Simulation summary

formula, space group, case, functional, remark, theoretical VBM–CBM gap [eV]
Zn2SnGeAs4, Pc, 2/2 SL, HSE12, doubtful: a label or description may not fit the structure that was computed, 1.00
HfPdNiZn, F-43m, -, OFR2, -, 0.00